Simulation summary

crystal	space group	case	method	lowest Γ-point phonon frequency excluding acoustic modes (imaginary reported as negative) [cm-1]
NiAs-type PtSn	P63/mmc	-1% uniaxial strain along [11-20]	optB88-vdW	63.87